| Crystal | Symmetry | Case | Theory | Remark | E_form [eV] |
|---|---|---|---|---|---|
| Cd2HgSeTe2 | P3m1 | neutral cadmium monovacancy (next to 4 Se), 36-atom host supercell, chemical potentials taken from the elemental phases | TM | doubtful: it includes the strain energy of another functional's geometry | 2.86 |
| LaCuGa | P31m | neutral interstitial hydrogen, 27-atom host supercell, chemical potentials taken from the elemental phases | GGA-PBEsol | - | -0.41 |
| Hf4Se7Te | P3m1 | neutral selenium monovacancy (site 7 of 7), 36-atom host supercell, chemical potentials taken from the elemental phases | PET-OMAD-S (machine-learned potential) | doubtful: it includes the strain energy of another functional's geometry | 3.20 |
| Sn5S6Se4 | P-3m1 | neutral S interstitial, 45-atom cell, from the pure elements | PBEsol+D3(BJ) | doubtful: it includes the strain energy of another functional's geometry | 0.53 |
| Sr2CaWN4 | Pmn21 | neutral calcium antisite on the tungsten site, 32-atom host supercell, chemical potentials taken from the elemental phases | SevenNet-l3i5 (machine-learned potential) | - | 6.81 |
| In4P3Sb | P1 | neutral Sb-on-P antisite (site 1 of 3), 32-atom cell, from the pure elements | r²SCAN+rVV10 | doubtful: it includes the strain energy of another functional's geometry | 0.27 |
| Zr2PdNiCu2Ga2 | P-4m2 | neutral Zr vacancy, 32-atom cell, from the pure elements | PET-MAD-S 1.6 (machine-learned potential) | - | 0.56 |
| KTlTe5 | Cm | neutral tellurium interstitial, 28-atom host supercell, chemical potentials taken from the elemental phases | HSE | doubtful: it includes the strain energy of another functional's geometry | 1.58 |
| Na2FeSe2 | Ibam | neutral iron interstitial, 30-atom host supercell, chemical potentials taken from the elemental phases | HSE | not the ground state; doubtful: the cells may differ in a second way, such as a distortion that only some of them made, so their differences needn't come from the stated change | 1.31 |
| Ca2Au4AgAl3 | P-4m2 | neutral Au vacancy (site 1 of 3), 30-atom cell, from the pure elements | GGA-PBEsol | - | 1.21 |
| Ti3AlO | Cmcm | neutral titanium monovacancy (15-fold site), 30-atom host supercell, chemical potentials taken from the elemental phases | GGA-PBEsol | - | 2.37 |
| Ga4Al2P3As3 | Pm | neutral P-on-As antisite (site 2 of 3), 24-atom cell, from the pure elements | HSE | doubtful: it includes the strain energy of another functional's geometry | -0.15 |